Calculated properties

According to DFT-r2SCAN, Pd3ZrSi3 (Cmcm, No. 63) has a ⟨V_Bader⟩(Zr) of 13.9 Å³, a ⟨V_Bader⟩(Pd) of 16.6 Å³ and a ⟨V_Bader⟩(Si) of 13.9 Å³. According to DFT-r2SCAN, AlMo6Ge (Pm-3, No. 200) has a ⟨V_Bader⟩(Mo) of 16.2 Å³, a ⟨V_Bader⟩(Al) of 8.2 Å³ and a ⟨V_Bader⟩(Ge) of 15.5 Å³. According to r2SCAN+rVV10, C12H32N2O20P4Sn6 (P-1, No. 2) has a ⟨V_Bader⟩(N) of 8.5 Å³, a ⟨V_Bader⟩(H) of 4.9 Å³, a ⟨V_Bader⟩(Sn) of 26.0 Å³, a ⟨V_Bader⟩(C) of 8.0 Å³, a ⟨V_Bader⟩(P) of 3.1 Å³ and a ⟨V_Bader⟩(O) of 16.5 Å³. According to DFT-r2SCAN, Sr2ZnSi3 (Fmmm) has a ⟨V_Bader⟩(Sr) of 19.7 Å³, a ⟨V_Bader⟩(Zn) of 21.0 Å³ and a ⟨V_Bader⟩(Si) of 26.1 Å³. According to DFT-r2SCAN, La2Co5Zn12 (R-3m) has a ⟨V_Bader⟩(La) of 21.5 Å³, a ⟨V_Bader⟩(Co) of 13.5 Å³ and a ⟨V_Bader⟩(Zn) of 15.0 Å³. At the r2SCAN+U level, Mg3CuO4 (Cmmm, No. 65) shows a ⟨V_Bader⟩(Cu) of 8.8 Å³, a ⟨V_Bader⟩(Mg) of 4.5 Å³ and a ⟨V_Bader⟩(O) of 13.2 Å³. At the DFT-r2SCAN level, W2BaTeO9 (P21, No. 4) shows a ⟨V_Bader⟩(Ba) of 23.8 Å³, a ⟨V_Bader⟩(W) of 9.1 Å³, a ⟨V_Bader⟩(Te) of 16.8 Å³ and a ⟨V_Bader⟩(O) of 13.9 Å³. According to DFT-r2SCAN, RuV2Nb (Fm-3m, No. 225) has a ⟨V_Bader⟩(Nb) of 15.6 Å³, a ⟨V_Bader⟩(V) of 10.7 Å³ and a ⟨V_Bader⟩(Ru) of 20.1 Å³. According to DFT-r2SCAN, GaPd2CaSi (P4/nmm, No. 129) has a ⟨V_Bader⟩(Ca) of 13.5 Å³, a ⟨V_Bader⟩(Pd) of 22.1 Å³, a ⟨V_Bader⟩(Ga) of 16.9 Å³ and a ⟨V_Bader⟩(Si) of 15.7 Å³. At the r2SCAN+rVV10 level, La6Sb2TeS3 (C2/m, No. 12) shows a ⟨V_Bader⟩(La) of 23.7 Å³, a ⟨V_Bader⟩(Sb) of 41.8 Å³, a ⟨V_Bader⟩(Te) of 40.9 Å³ and a ⟨V_Bader⟩(S) of 29.6 Å³. According to DFT-r2SCAN, Al4PdSr (Pmma, No. 51) has a ⟨V_Bader⟩(Sr) of 19.6 Å³, a ⟨V_Bader⟩(Pd) of 34.9 Å³ and a ⟨V_Bader⟩(Al) of 16.6 Å³. According to DFT-r2SCAN, CuNi4La2P3 (P-4m2, No. 115) has a ⟨V_Bader⟩(La) of 19.2 Å³, a ⟨V_Bader⟩(Ni) of 12.5 Å³, a ⟨V_Bader⟩(Cu) of 12.8 Å³ and a ⟨V_Bader⟩(P) of 17.5 Å³. At the DFT-r2SCAN level, CaPd2Sn (Pmmn) shows a ⟨V_Bader⟩(Ca) of 14.0 Å³, a ⟨V_Bader⟩(Pd) of 23.3 Å³ and a ⟨V_Bader⟩(Sn) of 24.5 Å³. According to r2SCAN+rVV10, GaNa3K6P4 (P63/mmc, No. 194) has a ⟨V_Bader⟩(K) of 22.2 Å³, a ⟨V_Bader⟩(Na) of 10.9 Å³, a ⟨V_Bader⟩(Ga) of 18.9 Å³ and a ⟨V_Bader⟩(P) of 45.6 Å³. At the DFT-r2SCAN level, SnBa4Sb (I41/amd, No. 141) shows a ⟨V_Bader⟩(Ba) of 36.6 Å³, a ⟨V_Bader⟩(Sn) of 75.2 Å³ and a ⟨V_Bader⟩(Sb) of 67.8 Å³. According to DFT-r2SCAN, Zn6La5Sr (Cmmm, No. 65) has a ⟨V_Bader⟩(Sr) of 20.5 Å³, a ⟨V_Bader⟩(La) of 26.1 Å³ and a ⟨V_Bader⟩(Zn) of 28.5 Å³. According to DFT-r2SCAN, Zr2Ni2Ge (C2/c) has a ⟨V_Bader⟩(Zr) of 14.6 Å³, a ⟨V_Bader⟩(Ni) of 15.7 Å³ and a ⟨V_Bader⟩(Ge) of 18.4 Å³. According to DFT-r2SCAN, Zr6RhAu5 (C2/m) has a ⟨V_Bader⟩(Zr) of 14.7 Å³, a ⟨V_Bader⟩(Rh) of 22.7 Å³ and a ⟨V_Bader⟩(Au) of 24.4 Å³. At the r2SCAN+rVV10 level, K3TlCe2S6 (C2/m) shows a ⟨V_Bader⟩(K) of 21.5 Å³, a ⟨V_Bader⟩(Tl) of 29.9 Å³, a ⟨V_Bader⟩(Ce) of 19.0 Å³ and a ⟨V_Bader⟩(S) of 33.4 Å³. According to DFT-r2SCAN, HfIn2TeO8 (Cmmm, No. 65) has a ⟨V_Bader⟩(In) of 11.4 Å³, a ⟨V_Bader⟩(Hf) of 10.3 Å³, a ⟨V_Bader⟩(Te) of 8.6 Å³ and a ⟨V_Bader⟩(O) of 13.6 Å³. According to DFT-r2SCAN, Al8Cr4Ce (I4/mmm, No. 139) has a ⟨V_Bader⟩(Ce) of 21.1 Å³, a ⟨V_Bader⟩(Cr) of 16.5 Å³ and a ⟨V_Bader⟩(Al) of 16.1 Å³. At the DFT-r2SCAN level, Mo3Ti2Si4 (P21/c, No. 14) shows a ⟨V_Bader⟩(Ti) of 10.7 Å³, a ⟨V_Bader⟩(Mo) of 15.5 Å³ and a ⟨V_Bader⟩(Si) of 16.0 Å³. According to DFT-r2SCAN, IrO2 (Pa-3, No. 205) has a ⟨V_Bader⟩(Ir) of 11.6 Å³ and a ⟨V_Bader⟩(O) of 8.8 Å³. According to DFT-r2SCAN, Ir4LaGe2 (P42/mnm, No. 136) has a ⟨V_Bader⟩(La) of 19.6 Å³, a ⟨V_Bader⟩(Ir) of 18.1 Å³ and a ⟨V_Bader⟩(Ge) of 13.6 Å³.